DFT results

- Cd₅ZnS₅Se [P3m1]: Stillinger-Weber (force field) G_H 40.54 GPa, Young's modulus (Voigt–Reuss–Hill average) 100.3 GPa, elastic modulus C11 120.0 GPa, elastic modulus C12 37.10 GPa, elastic modulus C13 33.11 GPa, elastic modulus C33 124.7 GPa